First-principles data

magnesium scandium tungsten oxide Mg<sub>2</sub>ScWO<sub>6</sub> (R3), Li<sub>Mg</sub> (site 2 of 2), substituted fraction x = 1/8 by DFT (r2SCAN) -> a-axis lattice constant 5.177 Å, cell parameter along the c axis 14.01 Å, mean dopant-site bond length (CN = 6) 2.216 Å, per-atom volume change ΔV/V<sub>0</sub> -0.391 %
CaHf<sub>3</sub>Pd<sub>12</sub> intermetallic (P4/mmm), neutral V<sub>Hf</sub> (site 1 of 2), supercell of 32 atoms by DFT (r2SCAN) -> mean radial shift ⟨Δr⟩ of the defect's first neighbours (negative if inward) -0.024 Å, largest host-atom relaxation distance 0.209 Å
ordered Ba<sub>0.5</sub>Sr<sub>0.5</sub>Cd (R3m) by DFT (r2SCAN) -> a-axis lattice constant 5.019 Å, cell parameter along the c axis 23.45 Å, crystal density 4.380 g/cc, mean NN distance 3.224 Å, average distance between Ba and its 7 nearest neighbours 3.703 Å
ordered Hf<sub>0.25</sub>Zr<sub>0.25</sub>Ti<sub>0.5</sub>N (P4mm), (1 1 0) surface plane, 11.0 Å thin film by DFT (LDA) -> theoretical bandgap energy 0.00 eV
ordered In<sub>0.5</sub>Al<sub>0.5</sub>P<sub>0.375</sub>As<sub>0.625</sub> (Cm), neutral As<sub>P</sub> (next to 3 Al and 1 In), supercell of 32 atoms by hybrid DFT (HSE06) -> theoretical widest band gap in the vicinity of the Fermi level 1.661 eV, theoretical energy gap between occupied and unoccupied states 1.661 eV
Rh4Pt5Zn (P4/mmm), (101) surface, 10.8 Å film by hybrid DFT (HSE06) -> density of states within about 0.2 eV of the Fermi energy 0.892 states/eV per atom
CaPdPtAu<sub>4</sub> intermetallic (I-4m2) by PBEsol+DMFT -> largest paramagnetic-state d-shell local moment at long times 0.021 Bohr magnetons, largest instantaneous d-shell magnetic moment 0.647 Bohr magnetons, quasiparticle mass enhancement factor m*/m<sub>b</sub> 1.012
CaPd4Ga6 (P-6m2) by hybrid DFT (HSE06) -> formation energy from the elements -0.71 eV/atom
cesium silver gold oxide Cs<sub>6</sub>AgAuO<sub>2</sub> (P-6m2) by DFT (r2SCAN) -> G<sub>H</sub> 3.76 GPa, VRH-averaged elastic modulus E 9.95 GPa, energy relative to the composition-weighted average of Cs<sub>3</sub>AuO and Cs<sub>3</sub>AgO in their P63/mmc forms 1.435 meV/atom, Hill-averaged Poisson ratio 0.323
HfPd<sub>3</sub>Te<sub>7</sub>Se (P3m1), Ni<sub>Pd</sub> (site 3 of 3), substituted fraction x = 1/9 by DFT-PBEsol -> density of states within about 0.4 eV of the Fermi energy 0.440 states/eV per atom
TiNi<sub>2</sub>Al<sub>5</sub> intermetallic (I4/mmm), (1 0 0) surface plane, 3.9 Å thin film by hybrid DFT (HSE06) (remark: doubtful: it includes the strain energy of another functional's geometry) -> surface energy per unit area 1.94 J m⁻²
kesterite-type Cu<sub>2</sub>ZnSnSe<sub>4</sub>, Al<sub>Cu</sub> (site 1 of 2), substituted fraction x = 1/8 by PET-OMAD-S+D3(BJ) (machine-learned potential) -> substitution energy -0.20 eV
copper bismuth oxide Cu<sub>2</sub>BiO<sub>3</sub> (P2<sub>1</sub>/c) by DFT (r2SCAN) -> θ<sub>D</sub> from the mean sound velocity 242.4 K
ordered Hg<sub>0.5</sub>Zn<sub>0.5</sub>S<sub>0.5</sub>Te<sub>0.5</sub> (P6<sub>3</sub>mc), I<sub>Te</sub>, substituted fraction x = 1/8 by revTPSS (remark: doubtful: it includes the strain energy of another functional's geometry) -> substitution energy 0.26 eV
lutetium platinum phosphide LuPtP (P-6m2), (11-20) surface plane, 4.1 Å thin film by r2SCAN+SOC -> surface energy per unit area 1.59 J m⁻²
Hg<sub>4</sub>PoTe<sub>3</sub> (Pm-3m) by hybrid DFT (HSE06) -> B<sub>0</sub> 53 GPa